First-principles data

## Ti₃Zn₂Cd (Cmmm, orthorhombic)
r2SCAN results
remark: without LO-TO splitting
highest phonon wavenumber at q = 0 (without LO–TO splitting): 255 cm-1

## CoIr₃Sb₄S₄ (R3, rhombohedral)
r2SCAN results
remark: without LO-TO splitting
highest phonon wavenumber at q = 0 (without LO–TO splitting): 369 cm-1

## In4BP4As (I-4m2), at 1 GPa
PBEsol results
remark: without LO-TO splitting
highest phonon wavenumber at q = 0 (without LO–TO splitting): 505 cm-1

## Sc₆TaSbO₂ (Fm3̄m, cubic), at the lattice parameters of Sc₆TaNbO₂
HSE12s results
remark: without LO-TO splitting
highest phonon wavenumber at q = 0 (without LO–TO splitting): 412 cm-1

## Mg2Zn2STe3 (Pmm2), on the lattice of Mg2Cd2STe3
PBEsol0+SOC results
remark: without LO-TO splitting
highest phonon wavenumber at q = 0 (without LO–TO splitting): 300 cm-1

## Al₄As₃Bi (P4̄3m, cubic)
PBEsol results
remark: without LO-TO splitting
highest phonon wavenumber at q = 0 (without LO–TO splitting): 373 cm-1

## MnFe₂ZnN (P4/mmm, tetragonal), biaxially strained by +2% in the (110) plane, cell otherwise fixed
PET-OMat-S (machine-learned potential) results
remark: without LO-TO splitting
highest phonon wavenumber at q = 0 (without LO–TO splitting): 575 cm-1

## Pb₂HfTiO₆ (R3, rhombohedral), at the lattice parameters of Pb₂HfZrO₆
PBEsol results
remark: without LO-TO splitting
highest phonon wavenumber at q = 0 (without LO–TO splitting): 624 cm-1